DFT results

DD-PBE0 on HSE06 geometries run on HfZrO4 in Pc, La on Zr's site next to Y on Hf's site, polar orthorhombic phase, Hf and Zr in alternate (001) planes, charge -1, spin 1/2, about C1 symmetry, nucleus: Zr with 7 O at 2.03 to 2.31 Å, 2.13 Å from the atom with the most spin (remark: this charge is never the stable one; the isotropic part is numerically unsure by about 3 MHz; the isotropic part lacks core polarization) finished: isotropic ⁹¹Zr HFCC = 14.6 MHz